Computed values

| Crystal | Symmetry | Case | Method | Result |
|---|---|---|---|---|
| Fe5B3 | I4/mcm | - | r²SCAN | ΔE$_f$ -0.24 eV atom⁻¹ |
| La$_4$ON$_2$ | R-3m | - | r²SCAN | intermediate principal plasma energy normalized to the largest 1; solar absorptance α$_s$ (flat surface) 48 %; visible light transmission (VLT) at 10 nm film thickness 73 %; plasmonic quality factor −ε$_1$/ε$_2$ at 633 nm 0.74; R at 633 nm 53 %; variation of reflectance R with polarisation at 633 nm 2 points |
| BaCa$_2$Si$_3$O$_9$ | P-1 | - | HSE | theoretical electronic band gap 6.58 eV |
| SrLa2O4 | Cmce | gap: G0W0, wavelength: 193, period: 100, width: 30, height: 150 | Meep, on r2SCAN with the gap of G₀W₀@r2SCAN | wire-grid PER at 193 nm 6.4 dB; TM transmittance of the wire-grid polarizer at 193 nm 61 % |